Calculated properties

When PbSn4Se5 in I4/mmm is calculated with PBE (remark: doubtful: it includes the strain energy of another functional's geometry), the ΔH$_f$ is -0.44 eV/atom.

When orthorhombic scandium vanadium silicide (ScVSi$_2$) in #26 is calculated with LDA, the mean density of states in a window of roughly ±0.2 eV centred on E$_F$ is 0.352 states/eV per atom.

We ran PBE+D3(BJ) on a sheet of rhombohedral Ga$_2$SeS in #160 (number of layers: 1) (remark: doubtful) and found that its ionization potential is 5.94 eV.

We ran PBEsol on the (11-20) surface of Zn2SeTe in P3m1 (6.2 Å film) and found that its surface energy σ is 0.31 J m⁻².